DFT results

Task: estimate the r²SCAN+rVV10 with independent particles and HSE06's gap, at 589 nm result for CsTaB2O6 (space group Cc) (gap: HSE06, wavelength: 589, thickness: 500).
Answer: refractive index at 589 nm, if that lies below the direct gap 1.81 and birefringence at 589 nm, if that lies below the direct gap 0.034

Q: What does r²SCAN+rVV10 with independent particles and HSE06's gap, at 589 nm give for LiPbF₃ (space group P6₃) (gap: HSE06, wavelength: 589, thickness: 500)?
A: The refractive index at 589 nm, if that lies below the direct gap is 1.80 and the birefringence at 589 nm, if that lies below the direct gap is 0.021.

Q: What does r²SCAN+rVV10 with independent particles and HSE06's gap, at 589 nm give for rubidium tetrabromoaurate(III) (space group P2₁/c) (gap: HSE06, wavelength: 589, thickness: 500)?
A: The refractive index at 589 nm, if that lies below the direct gap is 2.43 and the birefringence at 589 nm, if that lies below the direct gap is 0.368.

Task: estimate the r²SCAN+rVV10 with independent particles and G0W0's gap, at 589 nm result for Ag2In2GeS6 (space group Cc) (gap: G0W0, wavelength: 589, thickness: 500).
Answer: refractive index at 589 nm, if that lies below the direct gap 2.58 and birefringence at 589 nm, if that lies below the direct gap 0.049